First-principles data

compound  case  method  remark  minimum harmonic wavenumber among the band's modes [cm⁻¹]  harmonic vibrational frequency of the band's highest mode [cm⁻¹]
amorphous SiO2 with 4.1 OH/nm²  band of the bend of OH bonded to Si (the higher in wavenumber of 2 such; 2 modes per cell) at the reacting site before the step O-H* + O-MoCl4* → (O)2MoCl3* + HCl (earlier: MoCl5 binds at O-H and loses Cl as HCl), lateral cell size 1.5 nm²  r2SCAN+rVV10  such values missed their lab check in r2SCAN+rVV10; one small patch, and a learned potential made the glass  877  896